When a cubic LaTe(100)/tetragonal SrO2(001) stack is calculated with r2SCAN+rVV10, the shortest film–substrate distance is 2.11 angstrom and the interface dipole (ID) is -0.13 eV. When a hexagonal PtSn(10-10)/orthorhombic Cu3Sn(001) stack is calculated with r2SCAN+rVV10, the ideal work of separation is 2.25 J/m², the shortest film–substrate distance is 2.74 angstrom and the Φ(PtSn) − Φ(Cu3Sn) is -0.12 eV.